First-principles data

Q: What does LDA on r2SCAN+rVV10 geometries give for a free-standing (101) film of 6 cation layers cut from anatase (I41/amd) TiO2 (2×1 cell, bare, doped with 2 Y for Ti and 1 O vacancy per 39 Å² cell, dopants in the second cation layer) (remark: the same calculation in r2SCAN+rVV10 missed its lab check)?
A: The ΔE_seg of Y from the middle of the slab (favorable if < 0) is -0.175 eV per Y.

Q: What does one-shot HSE06 on r2SCAN+rVV10 orbitals and geometries give for a substrate-free Hf0.5Zr0.5O2 film 6 cation layers thick, cut parallel to the (111) plane of the monoclinic P21/c crystal (plane-by-plane Hf–Zr alternation, no passivation, Y_Hf ×2 and V_O ×1 per 49 Å², dopants in the outermost cation plane) (remark: the same calculation in r2SCAN+rVV10 missed its lab check)?
A: The ΔE_seg of Y from the middle of the slab (favorable if < 0) is -0.936 eV per Y.